An O atom (bonded to 1 In, 1 Ga and 2 Zn; 2.98 Å from the defect) at interstitial H (charge +1; as a hydroxyl; nearest metals Ga at 2.4 Å, Zn at 2.5 Å, Zn at 2.7 Å, Zn at 2.8 Å and Ga at 2.9 Å) in amorphous InGaZnO4 was studied in r2SCAN (remark: such values missed their lab check; a learned potential made the glass; includes a lasting rearrangement of the glass), where its ¹⁷O NMR quadrupolar coupling parameter C_Q equals -2.79 MHz and its EFG asymmetry parameter η equals 0.62.